* V-Ga compound VGa3 in No. 139, (001) slab: r²SCAN+rVV10 surface formation energy 1.72 J m⁻²